Formula; Space group; Case; measured; Functional; Result
Co2IrAl4; P4/mmm; -; -; r2SCAN; "crystallographic density D_x 7.41 g/cc; energy above the convex hull of competing phases 102 meV atom⁻¹; E_coh per atom 5.00 eV/atom; density of states at the Fermi energy 0.32 per eV per atom"
GeTa2Te6; C2/m; -; -; r2SCAN+rVV10; "crystallographic density D_x 8.04 g/cc; energy above the convex hull of competing phases 98 meV atom⁻¹; E_coh per atom 4.21 eV/atom; density of states at the Fermi energy 0.49 per eV per atom"
Mn4N3; P21; -; -; r2SCAN; "crystallographic density D_x 5.97 g/cc; energy above the convex hull of competing phases 112 meV atom⁻¹; E_coh per atom 4.37 eV/atom; density of states at the Fermi energy 0.03 per eV per atom"
MoCrSc2N5; P-1; -; -; r2SCAN; "crystallographic density D_x 5.01 g/cc; energy above the convex hull of competing phases 130 meV atom⁻¹; E_coh per atom 5.76 eV/atom"
In6B; C2/m; -; -; r2SCAN; "crystallographic density D_x 6.93 g/cc; E_coh per atom 2.88 eV/atom; density of states at the Fermi energy 0.38 per eV per atom"
FeMoO4 (iron(II) molybdate); P-1; -; FeMoO4 (β (MnMoO4 type, monoclinic), C2/m): density = 4.368 g/cm³ (X-ray density); r2SCAN+U; "crystallographic density D_x 5.46 g/cc; energy above the convex hull of competing phases 43 meV atom⁻¹"
NbSe (niobium monoselenide); Pmc21; -; -; r2SCAN+rVV10; "crystallographic density D_x 7.25 g/cc; energy above the convex hull of competing phases 33 meV atom⁻¹; E_coh per atom 5.62 eV/atom; density of states at the Fermi energy 0.63 per eV per atom"
MnV4Ta; F-43m; -; -; r2SCAN; "crystallographic density D_x 8.44 g/cc; energy above the convex hull of competing phases 197 meV atom⁻¹; E_coh per atom 4.92 eV/atom; density of states at the Fermi energy 0.58 per eV per atom"
Al2FeTa; P-3m1; -; -; r2SCAN; "crystallographic density D_x 7.88 g/cc; energy above the convex hull of competing phases 193 meV atom⁻¹; E_coh per atom 5.10 eV/atom; density of states at the Fermi energy 0.42 per eV per atom"
Fe6Ca5O14; Cm; -; -; r2SCAN; "crystallographic density D_x 3.67 g/cc; energy above the convex hull of competing phases 38 meV atom⁻¹; E_coh per atom 5.44 eV/atom"
AuAl5Si4; Cmcm; -; -; r2SCAN; "crystallographic density D_x 3.96 g/cc; energy above the convex hull of competing phases 135 meV atom⁻¹; E_coh per atom 4.02 eV/atom; density of states at the Fermi energy 0.26 per eV per atom"
Sc2Te3 (scandium(III) telluride); Pbcn; no spin; Sc2Te3 (phase not stated): density = 5.29 g/cm³, cohesive energy = 4.38 eV per atom (heats of formation); r2SCAN+rVV10; "crystallographic density D_x 5.32 g/cc; E_coh per atom 4.54 eV/atom"
Ti2ZrC; Cmcm; -; -; r2SCAN; "crystallographic density D_x 5.31 g/cc; energy above the convex hull of competing phases 32 meV atom⁻¹; E_coh per atom 6.20 eV/atom; density of states at the Fermi energy 0.46 per eV per atom"
GeSbAsSe5; P21; -; -; r2SCAN+rVV10; "crystallographic density D_x 5.06 g/cc; energy above the convex hull of competing phases 19 meV atom⁻¹; E_coh per atom 3.16 eV/atom"
MoVS4F; R3m; -; -; r2SCAN+rVV10; "crystallographic density D_x 4.00 g/cc; energy above the convex hull of competing phases 283 meV atom⁻¹; E_coh per atom 4.53 eV/atom"
Gd2NF3; Ibam; -; -; r2SCAN; "crystallographic density D_x 6.90 g/cc; energy above the convex hull of competing phases 70 meV atom⁻¹; E_coh per atom 6.05 eV/atom"
Y2SrTe4; C2/m; -; -; r2SCAN; "crystallographic density D_x 4.92 g/cc; energy above the convex hull of competing phases 0 meV atom⁻¹; E_coh per atom 4.53 eV/atom"
ScYTe3; Cmcm; -; -; r2SCAN+rVV10; "crystallographic density D_x 5.85 g/cc; E_coh per atom 4.75 eV/atom; density of states at the Fermi energy 0.022 per eV per atom"
Y11Ta5O28; C2/m; -; -; r2SCAN; "crystallographic density D_x 6.81 g/cc; energy above the convex hull of competing phases 28 meV atom⁻¹; E_coh per atom 7.37 eV/atom"
InGaSb4; Cm; -; -; r2SCAN+rVV10; "crystallographic density D_x 5.95 g/cc; energy above the convex hull of competing phases 26 meV atom⁻¹; E_coh per atom 2.92 eV/atom; density of states at the Fermi energy 0.09 per eV per atom"
RhCo3Si2; P21/m; -; -; r2SCAN; "crystallographic density D_x 8.08 g/cc; energy above the convex hull of competing phases 40 meV atom⁻¹; E_coh per atom 5.24 eV/atom; density of states at the Fermi energy 0.49 per eV per atom"
Sc2CS; R-3m; -; -; r2SCAN+rVV10; "crystallographic density D_x 3.67 g/cc; energy above the convex hull of competing phases -64 meV atom⁻¹; E_coh per atom 6.39 eV/atom"
HfAg2GeO5; P21/c; -; -; r2SCAN; "crystallographic density D_x 7.15 g/cc; energy above the convex hull of competing phases 74 meV atom⁻¹; E_coh per atom 5.21 eV/atom"
AgAuRu2Se5; Pca21; -; -; r2SCAN+rVV10; "crystallographic density D_x 9.07 g/cc; energy above the convex hull of competing phases 65 meV atom⁻¹; E_coh per atom 4.10 eV/atom; density of states at the Fermi energy 0.16 per eV per atom"